Calculations on the gas-phase reaction SiHCl3 + HF → SiHFCl2 + HCl with transition-state theory on PBE0-D3(BJ) (remark: not checked against measurements; the barrier from the reactants' complex may be much higher) yield a decadic logarithm of the rate per molecule (s⁻¹) at T = 200 °C with 100 Pa of the co-reactant of -8.4, a decadic logarithm of the rate per molecule (s⁻¹) at T = 300 °C with 100 Pa of the co-reactant of -6.4 and a decadic logarithm of the rate per molecule (s⁻¹) at T = 400 °C with 100 Pa of the co-reactant of -5.0. With rev-vdW-DF2, we obtain for CH₃CH₂I adsorbed on the Pt(111) surface (remark: this method missed its lab check on binding energies) a harmonic Gibbs free energy of adsorption at 10 Pa and 200 °C of 0.01 eV, a harmonic Gibbs free energy of adsorption at 10 Pa and 300 °C of 0.25 eV and a harmonic Gibbs free energy of adsorption at 10 Pa and 400 °C of 0.49 eV. Calculations on the MnI(CO)₂⁺ + CO + 2e⁻ channel in electron ionization of gas-phase MnI(CO)₃ with ωB97M-V//ωB97X-D3(BJ) (remark: not checked against measurements; far from the other functionals; a ground state's spin is unsure) yield a thermodynamic threshold (T = 0 K) of 7.43 eV. Calculations on the formation of [Bi(NH₃)₅(H₂O)₃]³⁺ from [Bi(NH₃)₄(H₂O)₄]³⁺ and NH₃ in water with loss of H₂O with ωB97M-V/SMD//B3LYP-D4 with 12 explicit outer waters (remark: this method missed its lab check; the method's mean absolute error on like measurements is 1.8 log units) yield a base-10 logarithm of the binding constant K at 25 °C of -0.4 and a standard Gibbs free energy change for the reaction at 25 °C of 2.3 kJ mol⁻¹. With optB88-vdW//r2SCAN+rVV10, we obtain for the reaction [C4H9S]* + MoO2Cl2 → Cl* + [C4H9S]MoO2Cl at a full inhibitor layer of butanethiol (bound by BuSH + OH* → C4H9S* + H2O; 4.1 per nm²) on amorphous WO3 with 4.1 OH per nm² (a model of tungsten's native oxide) (1.46 nm² cell) (remark: not checked against measurements; one patch of a glass that a learned potential made) a reaction energy to the adsorbed products, relative to the separated reactants of -0.57 eV. Calculations on a free-standing 0.47 nm diameter [110] nanowire of TiAl [P4/mmm] (indices of the four-atom cell, 3 atoms per repeat, as Al2Ti) with PBEsol on rescaled r2SCAN geometries (remark: the relaxation wasn't fully converged) yield a maximum magnetic moment per atomic site of 1.17 μ_B, a minimum local magnetic moment (negative if antiparallel to the largest) of 0.03 μ_B and a summed site magnetic moments Σm_i per 3-atom cell of 1.23 μ_B. Calculations on a C atom (bonded to H, 2 C and Ru; one of 4 alike) of intact adsorbed tricarbonyl(1,3-cyclohexadiene)ruthenium on Ru(0001)-p(2×2)-O (θ = 1/4, hcp sites) (coverage 0.99 per nm²) with PBEsol ΔSCF on r2SCAN+rVV10 geometries (remark: its lab check passed, but had no case like this) yield a binding energy of the C 1s photoemission line (zero at the Fermi level, calibrated using one measured line) of 284.10 eV. With r2SCAN, we obtain for an In atom (bonded to 6 O at 2.07 to 2.59 Å) in amorphous In-Ga-O with In:Ga = 1:1 (defect-free, quenched sample 2) (remark: such values missed their lab check, which had only other elements; a learned potential made the glass) a nuclear quadrupole interaction constant C_Q(¹¹⁵In) of -243 MHz and an EFG asymmetry parameter η of 0.75. Calculations on HfCp2Me2 adsorbed on 4H-SiC(0001), with one OH on each top Si atom (coverage 1.02 per nm², intact) with rev-vdW-DF2//r2SCAN+rVV10 (remark: not checked against measurements; an idealized termination) yield a binding energy to the surface (negative if bound) of -0.53 eV. With optB88-vdW//rev-vdW-DF2, we obtain for the reaction Ru(dmbd)* → Ru* + dmbd* on Al-terminated RuAl(100) (dmbd: 2,3-dimethylbutadiene) (remark: this method puts whole depositions too far uphill) a reaction energy with each species adsorbed separately of 0.53 eV. Calculations on AlMe3 adsorbed on a free monolayer of MoSe2 (coverage 0.66 per nm², intact) with RPBE-D3//r2SCAN+rVV10 (remark: not checked against measurements; counts from the monomer, though the vapour can be largely dimers) yield a binding energy to the surface (negative if bound) of -0.61 eV. With RPBE//r2SCAN+rVV10, we obtain for the etch step (*O)2SiF2 + H2S(g) → (*O)SiF2(SH) + *OH (H2S breaking the Si-O back bond; once the site has reacted with 1 HF) on hydroxylated (101) face of α-cristobalite (SiO₂) bearing 4.9 Q³ silanols per nm² (1.63 nm² cell) (remark: r2SCAN+rVV10 missed its lab check on barriers; a higher saddle may lie on the way) a barrier height ΔE‡ above the adsorbed pre-reaction complex of 1.90 eV, a saddle-point energy relative to the separated-reactant asymptote of 1.74 eV and a ΔE‡_rev of 0.81 eV. With HSE06 on r2SCAN geometries, we obtain for the (111) ISF in AlAs [F4̄3m] (under 2% tensile biaxial strain in the plane, repeated every 46 Å) (remark: not checked against measurements) a theoretical Eg without the fault of 1.967 eV. With PBEsol, we obtain for antisite disorder in Al2Lu [Fd-3m] (long-range order parameter 0.76, where 1 is ordered and 0 random) a N(EF) of 0.55 states/(eV atom) and a total energy per atom referenced to the perfect lattice of 0.146 eV per atom. Calculations on Asᵢ in diamond-cubic Ge [Fd3̄m] (charge -1, no free-carrier scattering, 1e20 defects/cm³) with HSE06 (partly with r2SCAN force constants) + T-matrix and Boltzmann transport (remark: the same calculation in r2SCAN missed its lab check on dopants that give free carriers; from a small supercell, whose images affect the defect strongly) yield a mean phonon-defect scattering rate at 0.5 THz (force-constant perturbation only) of 0.090 ns⁻¹, a mean phonon-defect scattering rate at 1 THz (force-constant perturbation only) of 2.4 ns⁻¹, a mean phonon-defect scattering rate at 1.5 THz (force-constant perturbation only) of 53 ns⁻¹, a mean phonon-defect scattering rate at 2 THz (force-constant perturbation only) of 91 ns⁻¹, a mean phonon-defect scattering rate at 3 THz (force-constant perturbation only) of 85 ns⁻¹ and a mean phonon-defect scattering rate at 4 THz (force-constant perturbation only) of 51 ns⁻¹. With HSE06, we obtain for a nearest-neighbor Hᵢ–V_{B} pair in h-BN [P6₃/mmc] (at the measured lattice, charge 0, spin 1, about C2v symmetry, nucleus: B with 3 N at 1.40 to 1.45 Å, 1.4 Å from the atom with the most spin, mean of 2 alike, the higher in isotropic coupling's size of 2 such) a ¹¹B quadrupolar coupling constant CQ of 3.47 MHz, an EFG asymmetry parameter η of 0.20, a Voronoi atomic spin population ρ of 0.006 electrons, a s-orbital spin population in the atom's PAW sphere of -0.002 electrons and a PAW-sphere p spin population of the atom of -0.001 electrons. Calculations on the isomerization of cyclic C5* to CCCCC* over Rh(111) (ring-C5: a ring of bare carbon atoms) with harmonic transition-state theory on r2SCAN+rVV10//rev-vdW-DF2 (remark: the same calculation in rev-vdW-DF2 missed its lab check on barriers; the slab's lower magnetic state isn't used) yield a log10 kf(200 °C) in s⁻¹ of 10.5, a log10 kf(300 °C) in s⁻¹ of 11.0, a log10 kf(400 °C) in s⁻¹ of 11.3 and a log10 of the reverse rate constant in s⁻¹ at 300 °C of -6.1. Calculations on near-interfacial V_O defect with one H atom added, a-HfO₂ on a-InGaZn₄O₇ (5.4 Å into the amorphous HfO2 from interface 1) with HSE06 (remark: one site in one model; the defect moves or rebonds away from this site; a lower structure may be missing; the passivant doesn't stay bonded at the defect; not checked against measurements) yield a binding energy of H relative to a free H atom (positive if bound), Fermi level at the VBM of amorphous InGaZn₄O₇ of 5.90 eV, a binding energy of H relative to a free H atom (positive if bound), Fermi level at midgap of amorphous InGaZn₄O₇ of 4.67 eV and a dissociation energy for release of a free H atom, EF = E_CBM of a-InGaZn₄O₇ of 3.43 eV. Calculations on the gas-phase dissociation AlH(NMe2) → AlH + NMe2 with ωB97M-V//ωB97X-D3(BJ) (remark: not checked against measurements) yield a dissociation energy at 0 K of 2.30 eV. With PBEsol on HSE06 geometries, we obtain for Al on Ga's site next to a vacancy of Ga in wurtzite GaN [P63mc] (charge -1, spin 1, about C1 symmetry, nucleus: Ga with 4 N at 1.93 to 1.98 Å, 1.93 Å from the atom with the most spin) (remark: the isotropic part lacks core polarization) an isotropic hf interaction constant a of ⁶⁹Ga of -38.1 MHz and a b(⁶⁹Ga) (axial hf term, A∥ = a + 2b) of 0.54 MHz. Calculations on the first transition state in the aqueous cleavage of the Zr-O bond of Zr(OH)3-OZr(OH)3 (a cluster model of ZrO2) by H2O2 (keeping its O-O bond) (3 further explicit waters, etchant at 1 mol/L, a path on which the metal first binds the new group; at this point: Zr-O forms) with ωB97M-V/SMD//B3LYP-D4 yield a Wiberg bond index of the Zr–O bond to the leaving group of 0.89, an intrinsic atomic orbital partial charge on the central zirconium atom of 1.77 e, an IAO charge on the leaving O of -0.83 e and a Wiberg bond index of the forming Zr–O bond of 0.06. Calculations on the reaction Hf(TMEDA)* + 4 F* → Hf vacancy + HfF4(TMEDA)(g) (TMEDA = tetramethylethylenediamine) at a top Hf atom (originally bonded to already come out onto the surface, 6.3 Å from its site, and has 6 F) on fluorinated m-HfO₂(1̄11) with 18.3 F/nm² (in a rebuilt form of the surface, 1.31 nm² cell) with ωB97M-V//r2SCAN+rVV10 (remark: not checked against measurements; the surface has many rebuilt forms, and lower ones may exist; the surface is metastable, as it has a lower form) yield an E_des(etch product) of 3.66 eV. Calculations on the reaction Cl* + H* → HCl(g) (recombinative desorption) at neighbouring atoms of two dimers in one row (Ge-Cl and Ge-H) on otherwise clean Ge(001)-(2×1) with the first atom dimerised to one Sn atom (2.56 nm² cell) with transition-state theory on HSE06-D3(BJ)//r2SCAN+rVV10 (remark: r2SCAN+rVV10 missed its lab check on barriers; the products lie above the transition state) yield a log10 k (k in s⁻¹) at 300 °C of 0.9, a log10 k (k in s⁻¹) at 400 °C of 2.7 and a log10 k (k in s⁻¹) at 500 °C of 4.0. Calculations on intact adsorbed SiMe3Cl on Mo(110)-(2×1)-O (θ = 1/2, 3-fold hollow sites) (coverage 0.89 per nm²) with r2SCAN on r2SCAN+rVV10 geometries (remark: at best metastable, as a reacted form is lower) yield a post-adsorption work function φ of 3.98 eV. With RPBE, we obtain for the Zr vacancy on Si-terminated CrB-type ZrSi(010) (ideal cut, lowest-energy termination) (remark: not checked against measurements) an effective formation energy for the stoichiometric composition of the bulk at 300 °C, relative to that bulk of 2.12 eV. With r2SCAN ΔSCF on r2SCAN+rVV10 geometries, we obtain for an F atom (bonded to Si of the surface; F-surface Si 1.61 Å) of reacted XeF2 (split into Xe (with no bond to the surface) and 2 × F (on Si)) on a-Si₃N₄ surface at coverages of 4.3 nm⁻² for NH₂ and 4.3 nm⁻² for NH (coverage 0.86 per nm²) (remark: its lab check passed, but had no case like this; one small patch, and a learned potential made the glass; the surface is metastable, as it has a lower form; other products may be lower) a binding energy Eb of the fluorine 1s level with respect to the vacuum level of the surface without adsorbates (calibrated to one measured line) of 690.38 eV. Calculations on V_O–H complex with a single H in a-InGaZnO₄ (quenched at 3 K/ps) (Fermi level at the conduction band minimum, against ½O2 and ½H2) with r2SCAN (remark: a learned potential made the glass; not checked against measurements; some of its traps are shallow in r2SCAN, and may ionise in a larger cell) yield a std. dev. of formation energy over sites, q = -1 of 0.43 eV. Calculations on polar orthorhombic (Pca21) HfO2 with Al on 12.5% of the cation sites, Ce on 6.25% of the cation sites and compensating vacancies on 3.12% of the O sites (stress-free, one quasi-random Hf26Al4Ce2O62 cell) with r2SCAN+rVV10 yield a CN_eff(Al) of 5.2, a mean bond length around Al of 1.915 Å, a CN_eff(Hf) of 6.4, a mean bond length around Hf of 2.118 Å, a CN_eff(Ce) of 6.6 and a mean bond length around Ce of 2.271 Å. Calculations on an isolated pair of neutral O and P atoms (lowest electronic state found) with scalar-relativistic r2SCAN yield a HOMO energy at 0.35 Å of -4.73 eV, a HOMO energy at 0.4 Å of -4.47 eV, a HOMO energy at 0.45 Å of -4.22 eV, a HOMO energy at 0.5 Å of -4.00 eV, a HOMO energy at 0.6 Å of -3.59 eV and a HOMO energy at 0.7 Å of -4.36 eV. With PBEsol, we obtain for the band of the twist of GeH2 bonded to two Si (mixed with the wag of GeH2 bonded to two Si; one mode per cell) at the reacting site before the step H* + H* → H2(g) (with one atom from each of two neighbouring top atoms that aren't dimerised (SiH-H and GeH-H); each site atom also has an outer H) on H-terminated Si(001)-(2×1) (2.4 nm² cell) (remark: not checked against measurements) a surface-normal component of the infrared intensity per cell of 0.0 km/mol. With r2SCAN on HSE06 geometries, we obtain for a nearest-neighbor V_{C}–O_{C} pair in diamond (C) (charge -2, spin 1, about Cs symmetry, nucleus: O with 2 C at 1.40 Å, part of the defect, 2.39 Å from the atom with the most spin) (remark: in a test radical the isotropic part was over 25% off the all-electron value) a ¹⁷O hyperfine coupling (Axx + Ayy + Azz)/3 of -2.47 MHz and an axial component of the ¹⁷O hyperfine tensor, (A∥ − A_iso)/2 of -0.79 MHz. With r2SCAN+rVV10//rev-vdW-DF2, we obtain for MoOCl₄ on Si-terminated tetragonal MoSi₂(112) with 16.9 preadsorbed Si atoms/nm² (1.24 nm² cell) (remark: the same calculation in rev-vdW-DF2 missed its lab check on clean surfaces; the surface itself rearranges; the layer rearranges into a lower form than its reference; it may split as it lands; the layer has a lower arrangement that the search missed) a shift in adsorption energy vs. the clean surface (positive if weaker) of 0.17 eV.